## Ni2AgCu5 (#12)
DFT-PBEsol results
energy of formation: 0.07 eV/atom

## SnCdSSe (#59)
MS0 results
energy of formation: -0.39 eV/atom

## CaLaNi4Ge4 (P4/mmm)
MACE-MPA-0 (machine-learned potential) results
energy of formation: -0.62 eV/atom

## chalcopyrite cadmium silicon arsenide (#122)
DFT-PBEsol results
energy of formation: -0.10 eV/atom
measured: formation enthalpy = -74.5 kJ/mol, or -0.193 eV/atom

## BiSbSe4 (#2)
rev-vdW-DF2 results
energy of formation: -0.23 eV/atom

## Sc3CoCu2Al3 (#189)
TPSS results
remark: doubtful: it includes the strain energy of another functional's geometry
energy of formation: -0.44 eV/atom

## Zr3B2 (P4/mbm)
r2SCAN+SOC results
energy of formation: -0.49 eV/atom

## Sc2Rh4ZnAl (#123)
rev-vdW-DF2 results
energy of formation: -0.96 eV/atom

## CaHgAs (#194)
DFT-HSE06 results
remark: doubtful: it includes the strain energy of another functional's geometry
energy of formation: -0.55 eV/atom

## NbMnSb (#129)
N12 results
energy of formation: -0.22 eV/atom

## SrAg2SiTe4 (#23)
r2SCAN+D4 results
energy of formation: -0.56 eV/atom

## Y3Tl (#221)
DFT-HSE06 results
energy of formation: -0.23 eV/atom

## Ru2NiAl2 (#107)
DFT-r2SCAN results
energy of formation: -0.46 eV/atom

## LaCu3O4 (#223)
MS1 results
remark: doubtful: it includes the strain energy of another functional's geometry
energy of formation: -1.46 eV/atom

## cesium orthovanadate (#44)
LAK results
energy of formation: -2.41 eV/atom

## Sc3Ga (#71)
SevenNet-0 (machine-learned potential) results
energy of formation: -0.36 eV/atom